Computed values

r2SCAN+rVV10 gives the W cluster of 5 atoms on β-Si3N4(10-10) carrying 4.5 NH2/nm² and 4.5 NH/nm² (lowest-lying isomer found, unreacted with the support) (remark: this method missed its lab check; rests on an intact structure that is metastable against reacting with the surface) an excess energy per atom relative to the bulk metal of 3.50 eV, an average binding energy per atom of the supported cluster, free-atom reference (positive = bound) of 4.85 eV and an energy cost of dividing into two surface-bound clusters with 3 and 2 atoms of 6.67 eV. r2SCAN+rVV10 gives the etch step (*C)3Si(OH) + HBr(g) → (*C)3SiBr + H2O(g) (HBr replacing OH) on OH-terminated 4H-SiC(0001) (one OH per surface Si atom) (simulation cell of 0.98 nm²) (remark: this method missed its lab check on barriers; a higher saddle may lie on the way; on the hexagonally stacked one of this polytype's two terraces; the saddle covers only a later part of the step; the saddle covers only part of the step; the saddle may be that of another motion) a transition-state energy relative to the adsorbed products of 2.21 eV. PBEsol predicts that Y on Ni's site in B2 NiAl (space group Pm-3m) (remark: not checked against measurements) has a defect relaxation volume of 20.7 Å^3, a strain derivative of the formation energy under tensile biaxial strain in the (001) plane of -155 meV/% and a strain derivative of the defect formation energy under uniaxial tension along [100] of -47 meV/%. HSE06 gives a Ta_{Be} center in wurtzite BeO (remark: spin-orbit coupling matters here, and is left out; less sure for a partly filled d or f shell; the host's gap may be too narrow) a (2+/3+) triple donor level above the valence band of 3.24 eV, a (2+/3+) triple donor level below the conduction band of 6.32 eV, a (+/2+) double donor level above the valence band of 4.36 eV, a (+/2+) double donor level below the conduction band of 5.20 eV, a (0/+) donor level above the valence band of 6.70 eV and a (0/+) donor level below the conduction band of 2.86 eV. r2SCAN predicts that Ge on Ta's site in rock-salt TaC (space group Fm-3m) (remark: not checked against measurements) has a one third of the trace of the isotropic elastic dipole tensor, Tr(P)/3 (positive if the defect expands the lattice) of 0.7 eV. transition-state theory on r2SCAN+rVV10 (no better than guessing on published processes) gives the initial uptake of tricarbonyl(2,3-dimethylbutadiene)ruthenium after the inhibitor bis(dimethylamino)dimethylsilane (100 Pa; a layer with a one-molecule gap in each cell wherever it stays, which leaves SiOCH with none) on bare Ru(0001) versus methylated amorphous SiO2 (a model of SiOCH), with 2.8 Si-CH3 and 1.4 OH per nm² (precursor pressure of 10 Pa) (remark: this method missed its lab check on sticking probabilities; first steps on ideal surfaces, not a film's selectivity; one patch of a glass that a learned potential made; the slab may have a lower form; this approach missed its lab check on selectivity; uptake on Ru(0001) may be too high; uptake on SiOCH may be too low) a log10 of the Ru(0001)/SiOCH uptake rate ratio at 150 °C of 13.3. r2SCAN + T-matrix and Boltzmann transport gives a C_{O} center in monoclinic HfO2 (space group P2_1/c) (3-fold O site, q = +4, relaxed to an off-site C_i–V_O-like geometry, no phonon–carrier scattering, isotropic average) (remark: this method missed its lab check on dopants that give free carriers; the defect's scattering is probably a little low; the host's anharmonic force constants fit less well than usual) a critical defect density n_c for a 10% loss of lattice thermal conductivity (LTC) at 300 K of 2e+19 cm⁻³ and a critical defect density n_c for a 50% loss of lattice thermal conductivity (LTC) at 300 K of 3e+20 cm⁻³. r2SCAN-D4//ωB97X-D3(BJ) predicts that the gas-phase dissociative electron attachment e⁻ + TiF2(OH) → TiF2 + OH⁻ (remark: not checked against measurements) has a 0 K thermochemical threshold energy of 3.58 eV. r2SCAN-D4/SMD//B3LYP-D4 predicts that the aqueous cleavage of the Si-N bond of Si(NH2)2F-NHSiH3 (a cluster model of silicon nitride) by water (6 further explicit waters, in pure water, associative path) (remark: this method missed its lab check) has a ΔG(separated reactants → reactant complex) at 25 °C of 11.1 kJ/mol, a ΔG‡(TS1) vs. separated reactants (Si–O formation, 25 °C) of 36.7 kJ/mol, a ΔG(INT1, adduct) at 25 °C relative to separated reactants of 23.8 kJ/mol, a Gibbs energy ΔG of the 2nd intermediate (addition complex) relative to the infinitely separated reactants at 25 °C of 37.6 kJ/mol, a ΔG(INT3, adduct) vs. separated reactants at 25 °C of -37.8 kJ/mol and a Gibbs free energy change at 25 °C from the separated reactants to transition state 4 (H-transfer step) of 7.2 kJ/mol. HSE06 ΔSCF gives a Si atom (bonded to 3 O at 1.61 to 1.62 Å and 1 S at 2.10 Å; bonded to the added S; 1.7 Å into the amorphous SiO2 from the interface) at an N dangling bond (backed by two Si) with S in place of the N (charge 0; 2.1 Å into the amorphous SiO2 from the interface) in a stack of crystalline Si(001) with a nitrided SiO2 overlayer (remark: atoms' shifts narrowly missed their lab check; one small model of the interface; the frozen core made Si's shifts 12% too large in test molecules; includes this model's interface dipole) a BE(Si 2p) − mean BE(Si 2p inside defect-free Si) of 3.44 eV. optB88-vdW//rev-vdW-DF2 gives the reaction Ru(tmm)(CO)* → Ru(tmm)* + CO* on Al-terminated RuAl(100) (tmm: trimethylenemethane) (remark: this method puts whole depositions too far uphill) a Δ_rE for separately adsorbed species of 1.32 eV. r2SCAN+rVV10 predicts that the band of the Si-O stretch of OH bonded to Si (mixed with the motion of the slab's own bonds; 3 modes per cell) at the reacting site before the step O-H* + SiMe3Cl → O-SiMe3* + HCl on amorphous SiO2 with 4.1 OH per nm² (1.5 nm² cell) (remark: such values missed their lab check in r2SCAN+rVV10; one small patch, and a learned potential made the glass) has a mean harmonic wavenumber weighted by IR intensity of 955 cm^-1 and a harmonic frequency of the deuterated isotopologue (D replacing H) of 946 cm^-1. transition-state theory on rev-vdW-DF2//r2SCAN+rVV10 gives the reaction Hf(NMe2)4 → C8H23HfN4* + H* (by C-H scission; Hf(NMe2)4 = tetrakis(dimethylamido)hafnium) at a full inhibitor layer of (dimethylamino)trimethylsilane (bound by SiMe3(NMe2) → SiC5H14N* + ½ H2; 2.0 per nm²) on bare molybdenum(110) (1.54 nm² periodic slab, gas held at 10 Pa) (remark: not checked against measurements; an unconfirmed saddle; the inhibitors move aside, over an unknown barrier; with estimated vibrations) an Arrhenius activation energy of the reaction from the adsorbed state at 250 °C of 0.91 eV, a log10(k/s⁻¹) from the adsorbed state at 250 °C of 0.4, a decadic logarithm of the reverse reaction rate constant, k in s⁻¹, at 250 °C of 10.1 and a log10 of the reaction probability at 250 °C of -15.1. r2SCAN predicts that an In atom (bonded to 4 O and 1 H; to 5 O without the defect; 2.03 Å from the defect) at interstitial H (charge -1; as H on metal; nearest metals In at 2.0 Å, In at 2.0 Å, In at 2.6 Å, In at 2.8 Å and In at 3.4 Å) in amorphous In2O3 (a-In2O3) (remark: not checked against measurements; a learned potential made the glass; usually not the lowest form at this charge; without the cell's charged background, about 0.2 eV higher per unit of positive charge; with the core hole its sign may differ) has an In 1s binding energy shift in the initial-state approximation, relative to the In mean in the pristine film of 0.64 eV and an initial-state In 1s core-level binding energy shift relative to the same atom in the defect-free structure of 0.25 eV. harmonic transition-state theory on rev-vdW-DF2 predicts that the dissociation of adsorbed CF3C(O)CC(O)CF(O)O into adsorbed CF3C(O)CC(O)CFO and O on Cu(111) (remark: this method missed its lab check on barriers) has a decadic logarithm of the forward rate coefficient in s⁻¹ at 200 °C of 9.4, a decadic logarithm of the forward rate coefficient in s⁻¹ at 300 °C of 10.1, a decadic logarithm of the forward rate coefficient in s⁻¹ at 400 °C of 10.6 and a log10 of the reverse rate coefficient in s⁻¹ per surface site at 300 °C, for unit coverages of the reacting species of 6.8. r2SCAN ΔSCF on HSE06 geometries gives an Al atom (bonded to 5 O at 1.80 to 1.96 Å; 3.9 Å into the amorphous Al2O3 from the interface) in a stack of Si(001)–Al2O3 interface (remark: atoms' shifts narrowly missed their lab check; one small model of the interface; the frozen core made Al's shifts 12% off in test molecules) a ΔBE(Al 2p) vs. the amorphous Al2O3 interior mean of -0.22 eV. r2SCAN-D4//ωB97X-D3(BJ) predicts that gaseous RuOF2⁻ (doublet, anion of: difluorooxoruthenium) has a quartet–doublet electronic energy gap (E_Q − E_D) of 0.06 eV. RPBE//rev-vdW-DF2 gives CNC(CH3)NCO* dissociation into CH3C(N)NC* and CO* on Ir(111) a transition-state energy relative to the adsorbed reactant of 0.61 eV. r2SCAN ΔSCF on HSE06 geometries predicts that a Zr atom (bonded to 7 O at 2.03 to 2.50 Å; 3.0 Å from the defect's centre; 3.6 Å into the orthorhombic Hf0.5Zr0.5O2 from the interface) at interstitial H (charge +1; 4.0 Å into the orthorhombic Hf0.5Zr0.5O2 from the interface) in a stack of orthorhombic-phase (100) Hf0.5Zr0.5O2 on top of a-SiO2 (remark: atoms' shifts narrowly missed their lab check; one small model of the interface; the alloy is an ordered stand-in) has a ΔE_B(Zr 3d) relative to the same atom in the defect-free system of 0.18 eV. scalar-relativistic r2SCAN predicts that an isolated neutral Mg–Co atom pair (classical trajectories on the repulsive branch of the lowest potential curve found, at the stated c.m. energy) (remark: not checked against measurements) has a diffusion cross section at 100 eV of 2.78 Å², a diffusion cross section at 300 eV of 1.63 Å², a diffusion cross section at 1000 eV of 0.763 Å² and a diffusion cross section at 3000 eV of 0.351 Å². r2SCAN + T-matrix and Boltzmann transport predicts that a B_{Ga} center in corundum-type Ga2O3 (neutral charge state, relaxed off-site B, defect density 1e20 cm^-3) (remark: this method missed its lab check; the change in the bonds probably reaches beyond the atoms calculated) has an average phonon-defect scattering rate at 1.5 THz due to force-constant changes only of 2.4 ns⁻¹, an average phonon-defect scattering rate at 2 THz due to force-constant changes only of 9.1 ns⁻¹, an average phonon-defect scattering rate at 3 THz due to force-constant changes only of 110 ns⁻¹, an average phonon-defect scattering rate at 4 THz due to force-constant changes only of 110 ns⁻¹, an average phonon-defect scattering rate at 6 THz due to force-constant changes only of 120 ns⁻¹ and an average phonon-defect scattering rate at 8 THz due to force-constant changes only of 150 ns⁻¹. HSE06 predicts that the F_{O}-H_{i} associate in bixbyite Y2O3 (global-minimum configuration found for each charge state) (remark: not checked against measurements) has a V_rel (q = 0) of 4.0 Å^3, a lower bound over defect orientations of the formation energy change per unit tensile biaxial strain in the (001) plane, defect charge 0 of -44 meV/%, a maximum dE_f/dε over defect orientations for biaxial tensile strain in the (001) plane, charge state 0 of -30 meV/%, a dE_f/dε for uniaxial stress ∥ [110] (ε > 0 in tension, q = 0, min. over orientations) of -27 meV/% and a strain derivative of the defect formation energy for uniaxial stress along [110] (tensile strain positive), charge state 0, maximum over defect orientations of -5 meV/%. a mean-field microkinetic model on optB88-vdW//rev-vdW-DF2 (worse than guessing on published processes) predicts that thermal ALD of Ru on Ru(0001) from Ru(C6H6)(chd), then O2, then NH3 (doses: 10 Pa for 2 s then 100 Pa for 10 s then 100 Pa for 10 s, with 5 s purges, chd: 1,3-cyclohexadiene) (remark: this model missed its lab check; depends on steps whose barriers are unknown; the model has no sink for the precursor's carbon, so any that stays limits growth; self-limited growth, with solid RuO2 favoured) has a net Ru growth per cycle at 300 °C of 3.1 atoms/nm². rev-vdW-DF2 predicts that the reaction Co(CH3CH(CH2)NC(CH3)NCH(CH3)CH3)(iPr-amd)* → Co(iPr-amd)* + CH3CH(CH2)NC(CH3)NCH(CH3)CH3* on Co/Si-terminated CoSi(100) (iPr-amd: N,N'-diisopropylacetamidinate) (remark: this method puts whole depositions too far uphill) has a Δ_rE for separately adsorbed species of -0.63 eV. r2SCAN+rVV10 gives the 180° DW on (010) in o-Zr0.929Ce0.071O2 (Pca21) (tetragonal distortion pattern reversed across the wall, polar layers aligned, Pbca-like at the wall, single random configuration of 168 sites) (remark: not checked against measurements) a domain wall energy density of -25 mJ/m² and a mean barrier for the wall to move one step, held flat (with oxygen crossing the cation plane) of 215 mJ/m². ωB97M-V/SMD//B3LYP-D4 predicts that the aqueous cleavage of the B-O bond of B(OH)2-OSi(OH)3 (a cluster model of borosilicate glass) by H3PO4 with H3O⁺ (3 further explicit waters, etchant at 1 mol/L, its parts already together, associative path) (remark: this method missed its lab check) has a Gibbs free energy barrier at 25 °C (largest rise from the reactants or any preceding minimum) of 54.9 kJ/mol and a log10 of the Eyring rate constant per bond (s⁻¹) at 25 °C and 1 M preassociated etchant of 3.2. scalar-relativistic r2SCAN predicts that an isolated neutral Sc–Cr atom pair (lowest state found, V(r)/(Z_1Z_2e²/4πε_0r)) (remark: not checked against measurements) has a screening function at an interatomic distance of 0.2 Å of 0.263, a screening function at an interatomic distance of 0.25 Å of 0.205, a screening function at an interatomic distance of 0.3 Å of 0.160, a screening function at an interatomic distance of 0.35 Å of 0.125, a screening function at an interatomic distance of 0.4 Å of 0.0990 and a screening function at an interatomic distance of 0.45 Å of 0.0805. r2SCAN on r2SCAN+rVV10 geometries predicts that an N atom (in H5N2, which has no bond to the surface; bonded to 3 H and N; donating 2 H bonds to O) of reacted N2H4 (turned into H5N2 (with H from the slab, with no bond to the surface)) on TiN(111), with a full layer of O in the places of the next N, and H on one O in three (coverage 1.08 per nm²) (remark: an idealized termination; other products may be lower) has a ground-state q_Bader(N) of -0.89 e. PBE0-D3(BJ)//ωB97X-D3(BJ) predicts that the gas-phase dissociation SbFCl2 → SbFCl + Cl (remark: not checked against measurements) has a BDE at 0 K of 3.48 eV. r2SCAN-D4//ωB97X-D3(BJ) predicts that gaseous GeMeF3 (name: trifluoro(methyl)germane) (remark: not checked against measurements) has a vertical ionization potential of 12.52 eV, an adiabatic ionization energy (AIE) of 11.65 eV, an adiabatic electron affinity EA_ad of 0.53 eV and a vertical detachment energy (VDE) of the anion of 2.67 eV. r2SCAN+rVV10 on rescaled r2SCAN geometries gives H trapped at a vacancy of C in Ta2C (space group P-3m1) (H next to 6 Ta) (remark: not checked against measurements) a binding energy E_b between the vacancy and the H interstitial (zero-point vibrations omitted, positive if binding is favourable) of 0.47 eV and a zero-point-corrected vacancy binding energy E_bind of interstitial H (ZPE from r2SCAN, positive when binding is favorable) of 0.59 eV. scalar-relativistic r2SCAN predicts that an isolated neutral H–Os atom pair (lowest of the calculated electronic states) has a gap from the lowest to the next electron configuration found with the atoms 0.35 Å apart of 0.17 eV, a gap from the lowest to the next electron configuration found with the atoms 0.4 Å apart of 0.14 eV, a gap from the lowest to the next electron configuration found with the atoms 0.45 Å apart of 0.13 eV, a gap from the lowest to the next electron configuration found with the atoms 0.5 Å apart of 0.11 eV, a gap from the lowest to the next electron configuration found with the atoms 0.6 Å apart of 0.07 eV and a gap from the lowest to the next electron configuration found with the atoms 0.7 Å apart of 0.02 eV.